With rev-vdW-DF2, we obtain for CH2CCHC adsorbed on O-precovered Ru(0001) with 9.8 O atoms per nm² (A = 1.02 nm²) (remark: the layer rearranges into a higher form than its reference, and a lower one may exist) a total net Bader charge summed over the adsorbate atoms of -0.58 e, a ΔΦ (after minus before adsorption) of -0.66 eV and a highest harmonic vibrational frequency of the adsorbate of 3061 cm-1.

Calculations on B atom adsorbed on Mo(110) at a B precoverage of 23.2 nm⁻² (A = 1.12 nm²) with rev-vdW-DF2 yield a total net Bader charge summed over the adsorbate atoms of 0.04 e, a ΔΦ (after minus before adsorption) of -0.29 eV and a highest harmonic vibrational frequency of the adsorbate of 665 cm-1.

With r2SCAN+rVV10, we obtain for Zr(NMe2)4 adsorbed on amorphous SiO2 with 4.1 OH per nm² (molecularly adsorbed at 0.69 per nm²) (remark: one small patch, and a learned potential made the glass; the surface is metastable, as it has a lower form; at best metastable, as a reacted form is lower in r2SCAN+rVV10) a q_ads (Bader, net) of 0.06 e and a vacuum level shift upon adsorption of -0.51 eV.

With rev-vdW-DF2, we obtain for Rh(cyclo[CCH2CH2CHCHCH2CH2CH]) adsorbed on Rh(211) a total net Bader charge summed over the adsorbate atoms of 0.10 e, a work function shift on adsorption at 1 adsorbate per 1.07 nm² of -0.93 eV and a highest harmonic vibrational frequency of the adsorbate of 3032 cm-1.